{"compound": "orthorhombic CsDyZnTe3", "space_group": "Cmcm", "method": "r²SCAN+rVV10", "bulk modulus B [GPa]": 23}
{"compound": "rhombohedral SrNiF6", "space_group": "R-3", "method": "r²SCAN+U", "bulk modulus B [GPa]": 29}
{"compound": "NZP-type RbZr2(AsO4)3", "method": "r2SCAN meta-GGA", "bulk modulus B [GPa]": 101}
{"compound": "triclinic C11H9F2NO2", "space_group": "P-1", "method": "r²SCAN+rVV10", "bulk modulus B [GPa]": 13}
{"compound": "monoclinic BaMo2O2(P2O7)2", "space_group": "P21/c", "method": "r²SCAN+U", "bulk modulus B [GPa]": 74}
{"compound": "Fe7Ge3", "space_group": "C2/m", "method": "r2SCAN meta-GGA", "bulk modulus B [GPa]": 142}
{"compound": "monoclinic Ca4Cu2Al3", "space_group": "C2/m", "method": "r2SCAN meta-GGA", "bulk modulus B [GPa]": 36}
{"compound": "orthorhombic Pd2AuIn2", "space_group": "Cmc21", "method": "r2SCAN meta-GGA", "bulk modulus B [GPa]": 120}
{"compound": "monoclinic Mg3VO4", "space_group": "P2/c", "method": "r²SCAN+U", "bulk modulus B [GPa]": 171}
{"compound": "orthorhombic ordered Hg0.25Zn0.75Te", "space_group": "Pmn21", "method": "r²SCAN+rVV10", "bulk modulus B [GPa]": 50}
{"compound": "monoclinic BaBiO3", "space_group": "C2/m", "method": "r2SCAN meta-GGA", "bulk modulus B [GPa]": 119, "measured": "bulk modulus = 157 GPa (high-pressure X-ray diffraction)"}
{"compound": "tetragonal Y2Pd3AgGa4", "space_group": "P-4m2", "method": "r2SCAN meta-GGA", "bulk modulus B [GPa]": 111}
{"compound": "cubic ScPd", "space_group": "Pm-3m", "method": "r2SCAN meta-GGA", "bulk modulus B [GPa]": 122}
{"compound": "trigonal CsScGeCl6", "space_group": "P312", "method": "r²SCAN+rVV10", "bulk modulus B [GPa]": 18}
{"compound": "orthorhombic PdCuAl", "space_group": "Cmcm", "method": "r2SCAN meta-GGA", "bulk modulus B [GPa]": 165}
{"compound": "Y2ZnSb4", "space_group": "P-4m2", "method": "r²SCAN+rVV10", "bulk modulus B [GPa]": 66}